Simulation summary

Q: What does r²SCAN+D4 give for triclinic (S$_2$Cl)(AsF$_6$) (P1)?
A: The magnetic moment is 0.00 μB per atom.

Task: estimate the r²SCAN result for Co3Be4P (R-3m) (remark: the magnetic order is undecided).
Answer: magnetic moment 0.00 μB per atom